Al3N4Y (Cm, No. 8), Se_N, alloy with ordered site occupancy, 2a crystallographic site with 4 adjacent aluminum atoms, 2.02 Å away on average / r2SCAN meta-GGA / Se–Al nearest-neighbour bond length for charge +1 2.40 Å / off-centre displacement of the Se atom at charge +1 0.11 Å